Within r²SCAN, barium copper germanide (BaCuGe2) (R-3m) (keeping the BaPdGe2 lattice) is found to have a mean distance to the nearest neighbour of 2.782 Å and a mean distance from the Cu site to its 6 nearest neighbours of 2.596 Å.
intermetallic CuAuSn (I4/mmm) was studied in DFT-LDA, where its lowest optical phonon at the zone centre (negative if imaginary) equals 55.11 cm⁻¹.
Within r²SCAN, intermetallic Mg3CdPt4In4 (P-43m) is found to have a computed band gap of 0.00 eV.
nickel aluminum sulfide (NiAl2S4) (C2/m) (keeping the NiGa2S4 lattice) was studied in r2SCAN+rVV10, where its magnetic moment equals 0.00 μB/atom.
Pb2Zn2SSe3 (Pm) was studied in optPBE-vdW, where its volume equals 25.6 Å³/atom.
Within GFN1-xTB (tight binding), Al7As5Sb2 (R3m) is found to have a volume of 22.7 Å³/atom.
PdNiCl6 (R-3) was studied in r²SCAN (remark: not the ground state), where its hole mass (harmonic mean over directions) equals 2.265 m_e and its largest spin moment on one atom equals 1.509 μB.
MgAl2GeN4 (I-42m) (+3% biaxial strain in the (100) plane) was studied in r²SCAN, where its computed band gap equals 3.55 eV.
intermetallic VNi2Zn (P4/mmm) was studied in DFT-LDA, where its formation energy equals -0.29 eV/atom.
intermetallic Zr2Al (I4/mcm) (ε = +4.5% along [100], all other strain components zero) was studied in r²SCAN, where its lowest optical phonon at the zone centre (negative if imaginary) equals 85.45 cm⁻¹.
Within GGA-PBEsol, calcium hafnium antimonide (CaHfSb2) (R3m) is found to have a density of states within about 0.2 eV of the Fermi level of 0.281 states/eV per atom, a mean Fermi velocity of 5.951 10⁵ m/s, a shear modulus (Hill average) of 27.12 GPa, a Young's modulus (Hill average) of 70.63 GPa, an elastic constant C11 of 84.83 GPa and an elastic constant C12 of 38.08 GPa.
Within GGA-PBEsol, GeSiCSn (P3m1) (remark: without LO-TO splitting) is found to have a highest zone-center phonon of 693 cm-1.